We ran r²SCAN on hexagonal SnInBa in P-6m2, no. 187 and found that its ΔEf is -0.65 eV atom⁻¹.
We ran r²SCAN on trigonal TiScO in P3m1, no. 156 and found that its ΔEf is -2.02 eV atom⁻¹.
When monoclinic Ni8Co2Mn in C2/m, no. 12 is calculated with r²SCAN, the ΔEf is -0.06 eV atom⁻¹.
When hexagonal Pb3InZr5 in P63/mcm, no. 193 is calculated with r²SCAN, the ΔEf is -0.41 eV atom⁻¹.